{"compound": "HfZrO4", "space_group": "Pc", "system": "Al on Hf's site next to W on Hf's site, polar orthorhombic phase, Hf and Zr in alternate (001) planes, charge 0, spin 1/2, about C1 symmetry, nucleus: Zr with 7 O at 2.01 to 2.35 Å, 3.46 Å from the atom with the most spin", "method": "r2SCAN on HSE06 geometries", "net spin on the atom (in its Voronoi cell) [electrons]": 0.005}
{"compound": "baddeleyite (zirconia)", "system": "O–Ti complex (Oᵢ–Ti_Zr), charge +1, spin 1/2, about C1 symmetry, nucleus: Ti with 7 O at 1.87 to 2.35 Å, part of the defect, 2.98 Å from the atom with the most spin", "method": "DD-PBE0 on HSE06 geometries", "net spin on the atom (in its Voronoi cell) [electrons]": -0.006}
{"compound": "hafnium silicate", "space_group": "I4₁/amd", "system": "vacancy–Si complex (Va_O–Si_Hf), charge +1, spin 1/2, about Cs symmetry, nucleus: Si with 5 O at 1.69 to 1.98 Å and 1 Si at 2.54 Å, part of the defect, 4.28 Å from the atom with the most spin", "method": "r2SCAN on HSE06 geometries", "remark": "this charge is never the stable one", "net spin on the atom (in its Voronoi cell) [electrons]": 0.008}
{"compound": "4H-SiC", "space_group": "P63mc", "system": "S on C's site next to vanadium (V, which isn't a vacancy) on Si's site, 4H polytype, charge 0, spin 3/2, on the quasi-cubic site of C and the quasi-cubic site of Si, about Cs symmetry, nucleus: V with 4 C at 2.02 to 2.49 Å and 1 S at 2.30 Å, part of the defect and with the most spin", "method": "r2SCAN on HSE06 geometries", "net spin on the atom (in its Voronoi cell) [electrons]": 2.107}